* tetragonal In<sub>4</sub>NPAs<sub>2</sub> [P-4m2]: HSE06 (remark: doubtful: the run may have ended in a false, metastable or unconverged electronic or spin state) calculated lowest direct band-gap energy E<sub>dir</sub> 0.174 eV
* Ag3PSe4 [P-43m]: BLYP calculated band gap 0.0 eV
* tetragonal ordered CoNiGe<sub>0.5</sub>Si<sub>0.5</sub> [P4mm]: PBEsol+SOC net magnetization 0.1 μB per atom
* Nb2AlC [R3m]: GGA-PBEsol lowest zone-center optical phonon frequency (negative if imaginary) 178.3 cm-1
* rhombohedral ordered Zr<sub>0.25</sub>Ti<sub>0.75</sub>Te<sub>2</sub> [R-3m]: LDA enthalpy of formation -0.7 eV/atom
* cubic ordered ZnS<sub>0.25</sub>Se<sub>0.75</sub> [P-43m], under an applied pressure of 6 GPa: GGA-PBEsol (remark: without LO-TO splitting) highest-frequency Γ mode without LO–TO splitting 328 cm-1
* tetragonal TiMo<sub>5</sub> [P4/mmm]: BLYP (remark: doubtful: the average over energy may be far from the value at the Fermi level itself, and can even change the other way) mean density of states in a window of roughly ±0.2 eV centred on E<sub>F</sub> 0.615 states/eV per atom
* monoclinic MgGa<sub>2</sub>S<sub>2</sub>Te<sub>2</sub> [C2]: GGA-PBEsol mean atomic volume 26 Å3/atom
* rhombohedral HgAl<sub>4</sub>Sb<sub>4</sub>S [R3m]: WC enthalpy of formation -0.3 eV/atom
* Sr2ZnO3 [Immm]: SevenNet-l3i5 (machine-learned potential) enthalpy of formation -2.2 eV/atom
* rhombohedral Ba<sub>2</sub>PtSe [R-3m]: GGA-PBEsol θ<sub>D</sub> from elastic constants 178.6 K
* tetragonal ScNb<sub>2</sub>Al<sub>4</sub> [I4/mmm]: MS2 mean density of states in a window of roughly ±0.2 eV centred on E<sub>F</sub> 0.399 states/eV per atom